Computed values

Crystal, Space group, Method, Remark, "Theoretical k-mesh bandgap (can be wider than the actual bandgap, values under 0.1 eV given as 0) [eV]"
La3MnSnO8, No. 63, PBE+U, -, 0.61
Li5Sn2Mn5O12, No. 5, PBE+U, -, 0.56
Tb2YCo13C2, No. 191, DFT-PBE, 4f levels left out, 0.00
K2Ni4Zn2O7, P42/mnm, DFT-r2SCAN, -, 1.21
double perovskite La2NiRuO6, -, DFT-r2SCAN, -, 0.27
TaFe6In6, No. 191, DFT-PBE, -, 0.00
Cu2V3BiO8, No. 2, DFT-r2SCAN, -, 0.11
Mn2Se3O9, No. 176, PBE+U, -, 0.00
MnTlOF3, No. 4, DFT-r2SCAN, -, 0.00
FeNiHg4, P6222, DFT-PBE, -, 0.00
Ni2S3O9, P63/m, PBE+U, -, 0.59
Nd2Fe2Pb, P4/mbm, DFT-PBE, 4f levels left out, 0.00
MgNi3Zn3O8, No. 166, PBE+U, -, 0.00
SrCo3Sn4O12, Im-3, PBE+U, -, 0.91
Na2NiSe2O6, R-3m, PBE+U, -, 4.06
CdV2O5, Pmmn, PBE+U, -, 2.04